* TaNbMoMn (P4mm), (110) surface, 8.8 Å film: HISS (remark: doubtful: the cells may be in different spin or electronic states, so their differences needn't come from the stated change) density of states within about 0.2 eV of the Fermi level 0.566 states/eV per atom
* Y2CuGa(110) (No. 123), thickness t = 12.1 Å: GGA-PBEsol density of states within about 0.2 eV of the Fermi level 0.807 states/eV per atom
* Ti2VN3(010) (No. 11), thickness t = 5.9 Å: optB88-vdW density of states within about 0.2 eV of the Fermi level 0.621 states/eV per atom
* Nb2Se, (100) surface slab, thickness ≈ 14 Å: GGA-PBEsol density of states within about 0.2 eV of the Fermi level 0.527 states/eV per atom